Calculations on BaSrPdAl [R3m] with HSE06 yield a density of states within about 0.2 eV of the Fermi level of 0.798 states/eV per atom and a mean Fermi velocity of 3.910 10⁵ m/s.
Calculations on the (10-10) surface of AgCrTe2 [R-3m] (slab thickness = 4.5 Å) with WC yield a density of states within about 0.2 eV of the Fermi level of 0.429 states/eV per atom, a spin polarisation near the Fermi level of 70.64 % and a largest spin moment on one atom of 4.240 μB.
With r2SCAN+SOC, we obtain for YSc2Al6 [P6/mmm] a density of states within about 0.2 eV of the Fermi level of 0.355 states/eV per atom.
With r2SCAN+D3(BJ), we obtain for the (100) surface of YHf2Zr3N6 [C2/m] (20.6 Å film) a density of states within about 0.2 eV of the Fermi level of 0.295 states/eV per atom.
Calculations on PtAg5 [P-62m] with BEEF-vdW yield a density of states within about 0.2 eV of the Fermi level of 0.286 states/eV per atom.
Calculations on the (010) surface of CoPt3Ni2 [Cmmm] (11.4 Å film) with r2SCAN yield a density of states within about 0.2 eV of the Fermi level of 0.975 states/eV per atom, a spin polarisation near the Fermi level of -66.13 % and a largest spin moment on one atom of 2.253 μB.
With PBEsol, we obtain for the (101) surface of BaMgAu [P4/nmm] (7.9 Å film) a density of states within about 0.2 eV of the Fermi level of 0.705 states/eV per atom.
Calculations on BaRh2GaAs [I4mm] with HISS yield a density of states within about 0.2 eV of the Fermi level of 0.187 states/eV per atom.
Calculations on the (10-10) surface of Ti2Co3Ge [P63/mmc] (slab thickness = 4.2 Å) with HSE06 yield a density of states within about 0.2 eV of the Fermi level of 0.581 states/eV per atom.
With HSE06, we obtain for a (100)-oriented film of Pd5Ni7 (~12 Å slab cut parallel to {10-12} of the hexagonal parent structure, with Fe occupying the outermost Pd sites) a density of states within about 0.2 eV of the Fermi level of 0.290 states/eV per atom, a spin polarisation near the Fermi level of -21.55 % and a largest spin moment on one atom of 3.370 μB.
Calculations on the (100) surface of TiWNi2Si2 [P21/m] (slab thickness = 12.1 Å) with HSE06 yield a density of states within about 0.2 eV of the Fermi level of 0.352 states/eV per atom.
With BEEF-vdW, we obtain for the (001) surface of CoPd2 [Immm] (12.1 Å film) a density of states within about 0.2 eV of the Fermi level of 1.164 states/eV per atom, a spin polarisation near the Fermi level of -78.85 % and a largest spin moment on one atom of 2.111 μB.